Q: What does r²SCAN on HSE06 geometries give for the complex formed by an In substitutional on Hf and an O vacancy in m-HfO₂ (charge +2, spin 1/2, on the O site with 3 Hf at a mean 2.08 Å, about C1 symmetry, nucleus: O with 3 Hf at 2.04 to 2.20 Å, 2.5 Å from the atom with the most spin)?
A: The ¹⁷O quadrupole coupling constant is -2.81 MHz and the N↑ − N↓ in the atom's Voronoi cell is 0.158 electrons.

Task: estimate the r²SCAN on HSE06 geometries result for a Cr substitutional on In in bixbyite In₂O₃ (space group #206) (charge 0, spin 3/2, on the In site with 6 O at a mean 2.18 Å, about S6 symmetry, nucleus: O with 4 In at 2.13 to 2.22 Å, 4.09 Å from the atom with the most spin, mean of 6 alike).
Answer: ¹⁷O quadrupole coupling constant 1.33 MHz and N↑ − N↓ in the atom's Voronoi cell 0.004 electrons

Q: What does hybrid DFT (HSE06) give for Zn on Ga's site in InGaZnO4 (space group P2/m) (Ga and Zn ordered in rows, charge 0, spin 1/2, about Cs symmetry, nucleus: O with 1 Zn at 2.00 Å and 3 In at 2.16 to 2.17 Å, 2.89 Å from the atom with the most spin, mean of 2 alike) (remark: the sign means little, as η is near 1)?
A: The ¹⁷O quadrupole coupling constant is -0.55 MHz and the asymmetry parameter of the electric-field-gradient (EFG) tensor is 0.93.

Task: estimate the DD-PBE0 on HSE06 geometries result for an Al substitutional on Ti in tetragonal SrTiO₃ (charge 0, spin 1/2, about C1 symmetry, nucleus: O with 1 Al at 1.91 Å, 1 Ti at 1.91 Å and 3 Sr at 2.74 to 2.78 Å, 2.62 Å from the atom with the most spin) (remark: this charge is never the stable one; some of the distortion may be the host's own; the sign means little, as η is near 1).
Answer: ¹⁷O quadrupole coupling constant 1.63 MHz

Q: What does r²SCAN on HSE06 geometries give for a Zr substitutional on Al in alpha-Al₂O₃ (charge -1, spin 1, about C3 symmetry, nucleus: O with 4 Al at 1.84 to 2.00 Å, 3.2 Å from the atom with the most spin, mean of 3 alike)?
A: The ¹⁷O quadrupole coupling constant is 2.11 MHz and the N↑ − N↓ in the atom's Voronoi cell is 0.022 electrons.

Task: estimate the r²SCAN on HSE06 geometries result for an As substitutional on Zr in monoclinic ZrO₂ (charge 0, spin 1/2, about C1 symmetry, nucleus: O with 3 Zr at 2.09 to 2.21 Å, 2.51 Å from the atom with the most spin) (remark: this charge is never the stable one).
Answer: ¹⁷O quadrupole coupling constant -1.58 MHz and N↑ − N↓ in the atom's Voronoi cell 0.045 electrons

Q: What does r²SCAN on HSE06 geometries give for Ga on Si's site next to N on O's site in alpha-quartz SiO2 (space group P3221) (charge 0, spin 1, about C1 symmetry, nucleus: O with 1 Si at 1.59 Å and 1 Ga at 1.77 Å, 2.8 Å from the atom with the most spin)?
A: The ¹⁷O quadrupole coupling constant is -4.53 MHz and the N↑ − N↓ in the atom's Voronoi cell is 0.058 electrons.

Q: What does r²SCAN on HSE06 geometries give for a Si-on-Hf antisite defect in zircon-type HfSiO₄ (charge +2, spin 1, about C1 symmetry, nucleus: O with 1 Si at 1.64 Å and 2 Hf at 2.15 to 2.23 Å, 4.46 Å from the atom with the most spin) (remark: a lower, rearranged state exists; the sign means little, as η is near 1)?
A: The ¹⁷O quadrupole coupling constant is 1.92 MHz.

Q: What does PBEsol on HSE06 geometries give for an Al substitutional on Ti in rutile TiO₂ (space group #136) (charge 0, spin 1/2, about C1 symmetry, nucleus: O with 3 Ti at 1.90 to 2.02 Å, 2.77 Å from the atom with the most spin, mean of 2 alike) (remark: the sign means little, as η is near 1)?
A: The ¹⁷O quadrupole coupling constant is 0.87 MHz.

Q: What does r²SCAN on HSE06 geometries give for the complex formed by a C substitutional on O and an O vacancy in ordered Hf₀.₅Zr₀.₅O₂ (space group #7) (polar orthorhombic phase, Hf and Zr in alternate (001) planes, charge -1, spin 1/2, on the O site with 1 Hf and 2 Zr at a mean 2.11 Å and the O site with 2 Hf and 2 Zr at a mean 2.19 Å, about C1 symmetry, nucleus: O with 2 Zr at 2.13 to 2.18 Å and 2 Hf at 2.13 to 2.28 Å, 2.18 Å from the atom with the most spin) (remark: this charge is never the stable one)?
A: The ¹⁷O quadrupole coupling constant is -1.21 MHz and the N↑ − N↓ in the atom's Voronoi cell is 0.017 electrons.

Task: estimate the r²SCAN on HSE06 geometries result for the complex formed by substitutional Au and an O interstitial in diamond cubic Si (charge 0, spin 1/2, about Cs symmetry, nucleus: O with 2 Si at 1.62 to 1.63 Å, part of the defect, 3.79 Å from the atom with the most spin).
Answer: ¹⁷O quadrupole coupling constant -5.07 MHz and N↑ − N↓ in the atom's Voronoi cell 0.004 electrons

Q: What does r²SCAN on HSE06 geometries give for a Cu substitutional on Si in sinoite (Si₂N₂O) (charge +1, spin 2, about C1 symmetry, nucleus: O with 1 Si at 1.61 Å and 1 Cu at 1.78 Å, 1.78 Å from the atom with the most spin) (remark: the sign means little, as η is near 1)?
A: The ¹⁷O quadrupole coupling constant is -3.00 MHz.